Computed values

formula, system, functional, remark, result
pristine monoclinic HfO2(001), "O atom (bonded to C, and to 2 Hf of the surface) of intact adsorbed Mo(CO)6, at a coverage of 0.95/nm²", PBEsol ΔSCF on r²SCAN+rVV10 geometries, "its lab check passed, but had no case like this; the surface is metastable, as it has a lower form; a bond of the surface opens", "O 1s binding energy (referenced to the vacuum level of the adsorbate-free surface, calibrated to one measured line) 537.39 eV; oxygen 1s core-electron binding energy shift (ΔCEBE) from the same level in the substrate 1.21 eV"
amorphous SiO2 with 4.1 F per nm², "surface O atom (bonded to 2 Si, and to Hf of the adsorbate; 0.5 Å below the adsorbate-free surface's top heavy atom) beside intact adsorbed Hf(OMe)4, coverage 0.69 per nm²", HSE06 ΔSCF on r²SCAN+rVV10 geometries, "its lab check passed, but had no case like this; one small patch, and a learned potential made the glass; the surface is metastable, as it has a lower form; at best metastable, as a reacted form is lower", "O 1s binding energy (referenced to the vacuum level of the adsorbate-free surface, calibrated to one measured line) 538.56 eV; oxygen 1s core-electron binding energy shift (ΔCEBE) from the same level in the substrate -0.25 eV"
hydroxylated w-ZnO(0001) with a bridging OH coverage of 5.6 nm⁻², "surface O atom (bonded to Zn, and to Cl of the adsorbate; 0.7 Å above the adsorbate-free surface's top heavy atom) beside reacted ClF3 (split into ClF2 (on O and Zn) and F (on Zn)), at a coverage of 0.92/nm²", HSE06 ΔSCF on r²SCAN+rVV10 geometries, "its lab check passed, but had no case like this; the slab has an unscreened polarization field; the slab's own field lowers the top's lines by roughly 0.2 eV against the substrate's; other products may be lower; less sure, as electrons probably drifted into a level that the hole pulls down", "O 1s binding energy (referenced to the vacuum level of the adsorbate-free surface, calibrated to one measured line) 536.45 eV; oxygen 1s core-electron binding energy shift (ΔCEBE) from the same level in the substrate 3.34 eV"
hydroxylated (0001) surface of α-Al2O3 with a bridging OH density of 15.3 nm⁻², "O atom (in a molecule with no bond to the surface; bonded to C; accepting 2 H bonds from O) of intact adsorbed butanal, at a coverage of 0.73/nm²", r²SCAN ΔSCF on r²SCAN+rVV10 geometries, "less sure, as electrons probably drifted into a level that the hole pulls down", "O 1s binding energy (referenced to the vacuum level of the adsorbate-free surface, calibrated to one measured line) 536.69 eV; oxygen 1s core-electron binding energy shift (ΔCEBE) from the same level in the substrate 2.45 eV; O 1s XPS shift due to final-state effects, measured from the substrate's own peak 0.29 eV"
anatase TiO2(001) hydroxylated to 4.7 terminal OH groups/nm², "O atom (in CH3O3S; bonded to S) of the adsorbed product of the step OH* + MeSO3H → O3SMe* + H2O, at a coverage of 0.78/nm²", r²SCAN ΔSCF on r²SCAN+rVV10 geometries, "its lab check passed, but had no case like this; the real surface's full reconstruction is left out; the product may have lower forms", "O 1s binding energy (referenced to the vacuum level of the adsorbate-free surface, calibrated to one measured line) 537.47 eV; oxygen 1s core-electron binding energy shift (ΔCEBE) from the same level in the substrate 1.82 eV; O 1s initial-state shift vs. the substrate line -0.16 eV; O 1s XPS shift due to final-state effects, measured from the substrate's own peak 1.98 eV"